DFT results

With DFT-PBEsol, we obtain for FeIr6Cu (P4/mmm) (-2.4% uniaxial strain along [110]) a net magnetic moment of 0.34 μB/atom.

With DFT (LDA), we obtain for Cu2HgSiSSe3 (Cm) (remark: doubtful: the gap is so narrow that the bands may be crossed or inverted) a calculated band gap of 0.06 eV.

Calculations on triclinic C10H12As2O4 (P-1, No. 2) with DSH yield a calculated smallest direct gap of 6.505 eV.

Calculations on TaSe2 (P-6m2) with r2SCAN-L yield a density of states within about 0.4 eV of the Fermi level of 0.662 states/eV per atom.

Calculations on triclinic Lu3CuO6 (P-1, No. 2) (+1.5% [010] uniaxial strain) with DFT (r2SCAN) yield a lattice constant a of 3.454 Å, a lattice constant b of 5.411 Å, a lattice constant c of 6.780 Å, a density of 9.184 g/cm³, a mean distance to the nearest neighbour of 2.027 Å and a shortest distance from Cu to its first shell of neighbours of 1.845 Å.

With BEEF-vdW, we obtain for tetragonal BaLi4GeSi2 (P4/mmm, No. 123) a calculated band gap of 0.00 eV.

With DFT-PBEsol, we obtain for triclinic AgGaCl3Br (P1, No. 1) an elastic Debye temperature of 101.8 K.

Calculations on monoclinic CaLaY2Te4 (P2/m, No. 10) (-0.8% [001] uniaxial strain) with DFT (r2SCAN) yield a lattice constant a of 7.744 Å, a lattice constant b of 4.437 Å, a lattice constant c of 7.667 Å, a density of 5.789 g/cm³, a mean distance to the nearest neighbour of 3.108 Å and a shortest distance from Y to its first shell of neighbours of 3.071 Å.

Calculations on cubic NbFe2Si (Fm-3m, No. 225) with DFT (r2SCAN) yield a volume of 12.2 Å³/atom.

With LDA+SOC, we obtain for orthorhombic VWB2 (Amm2, No. 38) a density of states within about 0.2 eV of the Fermi level of 0.452 states/eV per atom and a mean Fermi velocity of 4.522 10⁵ m/s.

Calculations on tetragonal HfGeO4 (P-4m2, No. 115) with SCAN (remark: doubtful: it includes the strain energy of another functional's geometry) yield a formation energy of -2.63 eV/atom.

With MACE-MPA-0 (machine-learned potential), we obtain for SrMgAg2Au3 (C2) (on the lattice of CaMgAg2Au3) a bulk modulus of 85 GPa.